Within PBE, neutral antisite niobium on the tantalum sublattice (Nb_Ta) in B2TaNbO8 (I-4m2, tetragonal) (periodic cell with 48 atoms) is found to have a theoretical widest gap near the Fermi level of 2.790 eV and a theoretical gap between filled and empty levels of 2.790 eV.

Within LDA, ZrSnS2Se2 (P2/m) is found to have a volume of 23.0 Å³/atom.

The neutral hafnium vacancy (V_Hf) in HfTa2ZrSi4 (Pmm2, orthorhombic) (periodic cell with 32 atoms) was studied in r2SCAN, where its mean outward shift of the defect site's first shell of neighbours equals -0.065 Å and its largest shift of a host atom equals 0.247 Å.

Experimentally, HfO2 (phase not stated) has a density of 10.2 g/cm³. Within PBEsol, HfO2 (Pca21) is found to have a density of 10.57 g/cm³, a mean distance to the nearest neighbour of 2.059 Å, a lattice constant a of 5.229 Å, a lattice constant b of 5.017 Å, a lattice constant c of 5.042 Å and a mean distance from Hf to its 7 nearest neighbours of 2.142 Å.

Within PBEsol, As substituting for Se (site 3 of 3) in a sheet of In2Ga2Se3Te (16.7% As) (remark: doubtful) is found to have a mean distance from the doped site to its 3 nearest neighbours of 2.489 Å and a change in area per atom of 1.140 %.

Within HSE06@PBE, the (100) surface of Ga2AlP3 (I-4m2) (7.7 Å film) is found to have a theoretical band gap of 2.00 eV.

Within r2SCAN, ordered Al0.75In0.25Sb (P-43m, cubic) is found to have a theoretical widest gap near the Fermi level of 1.109 eV and a theoretical gap between filled and empty levels of 1.109 eV.

Within rev-vdW-DF2, a two-dimensional structure of ordered GeS0.5Se0.5 (P21/m, monoclinic) (N = 3 layers) is found to have a cleavage energy of 0.51 J/m2.

The (100) surface of FeNi2 (I4/mmm) (6.3 Å film) was studied in r2SCAN (remark: doubtful: it includes the strain energy of another functional's geometry), where its surface energy equals 2.50 J/m2.

Within MS2, WAu (Pm-3m, cubic) (remark: doubtful: it includes the strain energy of another functional's geometry) is found to have an energy of mixing from Au and W in the Im-3m structure of 765.2 meV/atom.

Within PBEsol, a platinum-for-hafnium substitution (Pt_Hf) in a sheet of HfSe2 (1/12 substitution) is found to have an electron affinity of 4.98 eV.

The (010) facet of MoAl2 (Cmmm, orthorhombic) (6.1 Å thick) was studied in PW91, where its density of states within about 0.2 eV of the Fermi level equals 0.867 states/eV per atom.